First-principles data

According to r²SCAN, P3 Sc4 Te1 (R-3m) has a volumetric mass density of 4.09 g/cm^3, an energy relative to the most stable decomposition products of 17 meV/atom, a cohesive energy per atom of 5.22 eV/atom and a density of states at the Fermi level of 0.18 per eV per atom. According to r²SCAN, Al1 Fe5 Si4 (P21) has a volumetric mass density of 6.17 g/cm^3, an energy relative to the most stable decomposition products of 41 meV/atom, a cohesive energy per atom of 4.82 eV/atom and a density of states at the Fermi level of 0.40 per eV per atom. At the r2SCAN+rVV10 level, La1 Pt1 Sn2 (Immm) shows a volumetric mass density of 9.64 g/cm^3, an energy relative to the most stable decomposition products of -6 meV/atom, a cohesive energy per atom of 5.29 eV/atom and a density of states at the Fermi level of 0.37 per eV per atom. At the SCAN level, Ruddlesden–Popper Ba3Zr2O7 shows a volumetric mass density of 6.09 g/cm^3.